DFT results

* YCu2Ga2 (P4/nmm): PET-OMat-S (machine-learned potential) bulk modulus B 91 GPa